DFT results

amorphous InGaZnO4, O atom (bonded to 2 Ga and 1 Zn; to 1 In, 2 Ga and 1 Zn without the defect; 3.00 Å from the defect) at interstitial H (charge +1; as a hydroxyl; nearest metals Ga at 2.5 Å, In at 2.6 Å, In at 2.7 Å, In at 2.9 Å and Ga at 2.9 Å) by LAK on r2SCAN geometries (remark: such values missed their lab check; a learned potential made the glass; includes a lasting rearrangement of the glass) => quadrupole coupling C_Q of ¹⁷O 4.21 MHz
monoclinic HfO2(001) on amorphous SiO2, O atom (bonded to 2 Si at 1.63 Å with an angle of 135°; 4.8 Å from the defect's centre; 4.0 Å into the amorphous SiO2 from the interface) at an O vacancy (charge 0; 3.5 Å into the amorphous SiO2 from the interface) in a stack by HSE06 ΔSCF (remark: atoms' shifts narrowly missed their lab check; one small model of the interface; includes this model's interface dipole) => core-level O 1s binding-energy shift (relative to the mean line inside the monoclinic HfO2 without the defect) 1.76 eV